Calculated properties

r2SCAN gives AsLi3Mn2Sn (No. 99) a gain of a non-collinear order over the lowest collinear one of 0.0 meV per magnetic atom, a gain of a non-collinear order with the crystal held of 0.0 meV per magnetic atom, a gain of a non-coplanar order over the lowest flat or collinear one of 0.0 meV per magnetic atom, a gain of the lowest order found, collinear or not, over the try's own of 0.0 meV per magnetic atom, a net moment per magnetic atom with spins free to turn of 0.00 μB and a magnetisation with spins free to turn of 0.00 T.